Computed values

## (211)-oriented pyrochlore Ca2Sb2O7 surface
DFT-r2SCAN results
remark: may be polar
surface formation energy: 1.78 J m⁻²

## (102)-oriented chalcopyrite-type ZnGeP2 surface
DFT-r2SCAN results
surface formation energy: 0.93 J m⁻²

## MgSi4C3N2 (space group I-4m2), (100) surface
r2SCAN+rVV10 results
surface formation energy: 3.02 J m⁻²

## Mg4InGa7Te16 (space group P1), (010) surface
DFT-r2SCAN results
remark: may be polar
surface formation energy: 0.39 J m⁻²

## (010)-oriented orthorhombic VGaSiO5 surface (space group Pnma, #62)
DFT-r2SCAN results
surface formation energy: 0.86 J m⁻²

## (2-10)-oriented triclinic WTa35N18 surface (space group P1, #1)
DFT-r2SCAN results
surface formation energy: 3.03 J m⁻²

## (332)-oriented tetragonal NiHf2 surface (space group I4/mcm, #140), no spin
DFT-r2SCAN results
surface formation energy: 2.10 J m⁻²

## (100)-oriented cubic Ir8Fe4Li3Si surface (space group Pm-3m, #221)
DFT-r2SCAN results
surface formation energy: 2.37 J m⁻²

## chalcopyrite CuGaS2 (space group I-42d), (110) surface
DFT-r2SCAN results
surface formation energy: 0.54 J m⁻²

## (110)-oriented orthorhombic Ti3Ca4O10 surface (space group Pmc21, #26)
DFT-r2SCAN results
surface formation energy: 1.10 J m⁻²

## (12-30)-oriented beta-Si3N4 surface
DFT-r2SCAN results
surface formation energy: 2.44 J m⁻²
observed: Si3N4 (phase not stated): mean surface energy = 1.8 J/m² (powder, clean, not oxidised)

## (100)-oriented orthorhombic ordered In1.5Al0.5O3 surface (space group Pna21, #33)
DFT-r2SCAN results
surface formation energy: 1.36 J m⁻²

## (001)-oriented monoclinic ordered ThTe1.5Se1.5 surface (space group Pm, #6)
DFT-r2SCAN results
surface formation energy: 0.04 J m⁻²

## (010)-oriented orthorhombic Zn2O2H2 surface (space group Cmc21, #36)
DFT-r2SCAN results
surface formation energy: 0.21 J m⁻²

## (010)-oriented triclinic BC18O2F15 surface (space group P-1, #2)
r2SCAN+rVV10 results
surface formation energy: 0.11 J m⁻²

## (321)-oriented A15 AlMo3 surface
DFT-PBEsol results
surface formation energy: 3.31 J m⁻²

## (10-12)-oriented trigonal Pt3Te8 surface (space group P-3m1, #164)
DFT-r2SCAN results
surface formation energy: 0.29 J m⁻²

## (112)-oriented tetragonal Ga2Fe3 surface (space group I4/mmm, #139)
DFT-r2SCAN results
surface formation energy: 1.55 J m⁻²

## Cr2SnO6 (space group P42/mnm), (100) surface
DFT-r2SCAN results
surface formation energy: 1.13 J m⁻²

## (11-23)-oriented rhombohedral ScAg3Sb2S6 surface (space group R-3, #148)
DFT-r2SCAN results
surface formation energy: 0.35 J m⁻²

## (201)-oriented orthorhombic ZnY2Se4 surface (space group Pnma, #62)
r2SCAN+rVV10 results
surface formation energy: 0.73 J m⁻²

## (001)-oriented monoclinic Os10Ta3Zr2Sc5 surface (space group C2/m, #12)
DFT-r2SCAN results
surface formation energy: 3.01 J m⁻²

## Mo5PtGe2 (space group I4/mcm), (110) surface
DFT-r2SCAN results
surface formation energy: 2.20 J m⁻²

## (201)-oriented monoclinic Al3Ni surface (space group C2/m, #12), no spin
DFT-r2SCAN results
surface formation energy: 1.28 J m⁻²